the reaction CH3N(CH)CH3* → CH3N(C)CH3* + H* on Ru(0001) by optB88-vdW//rev-vdW-DF2 (remark: not checked against measurements) => reaction energy for separately adsorbed reactants and products -0.58 eV
α-cristobalite SiO$_2$(101) with 4.9 single Si-OH groups per nm², reaction O-Hf(OEt)3* → O-HfH(OEt)2* + MeCH=O (β-hydride elimination; following O-H* + Hf(OEt)4 → O-Hf(OEt)3* + EtOH; the grafted Hf is bonded to one O and one OH of the surface), A = 1.63 nm² per surface cell by r2SCAN+rVV10 (remark: the saddle may be that of another motion) => Bader charge of reacting Hf (TS) 2.63 e, Bader charge of reacting C (TS) 1.00 e, Bader charge of reacting O (TS) -1.24 e, Bader charge of reacting H (TS) -0.59 e
aqueous conversion of [Ni(C2H5O7P2)(H2O)4]⁻ (octahedral, triplet, ligand bound by 2 phosphoryl O, protonated at alcohol O and phosphoryl O) to [Ni(C2H5O7P2)(H2O)3]⁻ (octahedral, triplet, ligand bound by 3 phosphoryl O, protonated at alcohol O and phosphoryl O), balanced by liquid water; ligand, in any protonation state: 1-hydroxyethane-1,1-diphosphonate by r2SCAN-D4/SMD//B3LYP-D4 with no outer waters (remark: not checked against measurements) => standard Gibbs free energy change at 25 °C 8.7 kJ mol⁻¹
4H-carborundum, Fe$_{\mathrm{Si}}$, 4H polytype, charge +1, spin 3/2, on the hexagonal site of Si, about C3v symmetry, nucleus: Fe with 4 C at 1.94 to 1.95 Å, part of the defect and with the most spin by DD-PBE0 on HSE06 geometries (remark: the ground state is unsure) => Voronoi atomic spin population ρ 3.011 electrons
indium gallium zinc oxide (InGaZnO$_4$) [P2/m], V$_{\mathrm{In}}$, Ga and Zn ordered in rows, charge -2, spin 1/2, on the In site with 6 O at a mean 2.19 Å, about Cs symmetry, nucleus: Zn with 5 O at 1.96 to 2.21 Å, 2.02 Å from the atom with the most spin by PBEsol on HSE06 geometries => zinc-67 nuclear quadrupole coupling constant (NQCC) -11.0 MHz, Voronoi atomic spin population ρ 0.035 electrons
titanium(III) nitride (TiN) [Fm$\bar{3}$m], decohesion between adjacent (311) planes, fracture surfaces ending in N and Ti layers respectively, originally 0.64 Å apart by DFT-r2SCAN (remark: r2SCAN probably overstates the clean faces' magnetism) => cohesive stress at a rigid separation of 1.05 Å 33.3 GPa, cohesive stress at a rigid separation of 1.4 Å 24.2 GPa, cohesive stress at a rigid separation of 1.9 Å 14.0 GPa, cohesive stress at a rigid separation of 2.6 Å 5.39 GPa, cohesive stress at a rigid separation of 3.6 Å 1.36 GPa
gas-phase dissociation ZnCl(dmp) → ZnCl + dmp, dmp: 3-dimethylaminopropyl by B2GP-PLYP-D3(BJ)//ωB97X-D3(BJ) (remark: not checked against measurements) => bond dissociation energy at 0 K 3.58 eV
gaseous SiF3(NEt2), name: (diethylamino)trifluorosilane by binary-encounter-Bethe (BEB) theory on Hartree-Fock orbitals with an ωB97M-V threshold (remark: not checked against measurements) => k$_{iz}$ (Maxwellian, T$_e$ = 2 eV) 2.1e-16 m³/s, k$_{iz}$ (Maxwellian, T$_e$ = 3 eV) 1.8e-15 m³/s, k$_{iz}$ (Maxwellian, T$_e$ = 5 eV) 1.4e-14 m³/s, k$_{iz}$ (Maxwellian, T$_e$ = 10 eV) 8.8e-14 m³/s
Si(100)(2×1) with two F atoms per dimer (one on each Si), etch step (*Si)SiF3 + HCl(g) → *SiH + SiClF3(g) (HCl breaking the last Si-Si back bond; once the site has reacted with 2 F2), simulation cell of 1.18 nm² by r2SCAN+rVV10 (remark: may include the relief of strain in an etched pit) => outward surface dipole change per cell from before to after the step, with any gas-phase product removed 0.07 e Å
2H-tungsten(IV) sulfide, Ru$_{\mathrm{W}}$ by r2SCAN+rVV10 with HSE06 band edges (remark: less sure for a partly filled d or f shell; a lower state may be missing) => trap level E$_t$ − E$_v$ (0/1-) 1.34 eV, trap depth E$_c$ − E$_t$ (0/1-) 0.24 eV
wurtzite GaN with 8.33% Y on the cation sublattice, (0001) thin film under +1% biaxial strain, one quasirandom Ga$_{44}$Y$_4$N$_{48}$ supercell by DFT (LDA) (remark: not checked against measurements) => piezoelectrically stiffened longitudinal sound velocity along the c axis 7.42 km s⁻¹
amorphous ternary oxide containing indium and zinc in a mole ratio of 1 to 1, H atom (neighbours Zn at 1.63 Å (which has 3 O), Zn at 1.87 Å (4 O), In at 2.42 Å (5 O); nearest O at 2.20 and 2.65 Å) at interstitial H (charge 0; as H on metal; nearest metals Zn at 1.6 Å, Zn at 1.9 Å, In at 2.4 Å, Zn at 3.1 Å and Zn at 3.2 Å) by DFT-r2SCAN (remark: a learned potential made the glass; the structure isn't a minimum in HSE06; this form is never the stable one in HSE06) => Fermi contact term of the ¹H hyperfine interaction 454 MHz, principal hyperfine parameter A$_{ii}$ of ¹H (smallest in magnitude) 453 MHz, second-strongest principal hyperfine coupling to the hydrogen-1 nucleus 454 MHz, ¹H A-tensor principal value (largest by absolute value) 456 MHz
non-defect O atom near the interface of a-InGaZnO$_4$ with an a-Al$_2$O$_3$ overlayer, 5.1 Å into the amorphous Al2O3 from interface 2, total charge +1, reaction: O-H → H on another O, sought towards the channel's middle by HISS (remark: one path at one site in one model; not checked against measurements) => ΔE‡ (forward) 0.19 eV, reverse activation energy 1.20 eV, energy of the final state relative to the initial state -1.02 eV
N in place of one Al atom 2.1 Å below the Al/Ru-terminated RuAl(110) surface, N relaxes off the site by rev-vdW-DF2 (remark: metastable, as a structure with a displaced host atom lies over 1 eV lower) => signed vertical distance of N above the clean slab's top atoms -2.16 Å, off-site relaxation distance of nitrogen 1.32 Å, shortest N–Ru distance 1.88 Å, shortest N–Al distance 1.97 Å, atoms-in-molecules (AIM) charge of nitrogen -1.16 e, maximal displacement magnitude among host atoms 0.40 Å
dissociation of GeI$_2$ into GeI and I in the gas phase by PBE0-D3(BJ)//ωB97X-D3(BJ) (remark: not checked against measurements) => bond dissociation energy at 0 K 2.74 eV
non-crystalline In–Ga–Zn oxide with [In]:[Ga]:[Zn] = 1:1:4, Zn atom (neighbours O at 1.91, 1.91 and 1.99 Å; nearest metal Zn at 2.91 Å; 3.92 Å from the defect) at an O vacancy (charge +2; the missing O was bonded to 2 In, 1 Ga and 1 Zn; nearest metals In at 1.9 Å, Zn at 2.0 Å, Ga at 2.4 Å, In at 2.6 Å and Zn at 3.2 Å) by r2SCAN ΔSCF (remark: not checked against measurements; a learned potential made the glass; without the cell's charged background, about 0.2 eV higher per unit of positive charge) => E$_B$(Zn 2p) − ⟨E$_B$(Zn 2p, defect-free film)⟩ 0.72 eV